Calculated properties

Q: What does BEEF-vdW give for triclinic In2SnS (space group #1) (remark: doubtful: it includes the strain energy of another functional's geometry)?
A: The E_f is -0.16 eV atom⁻¹.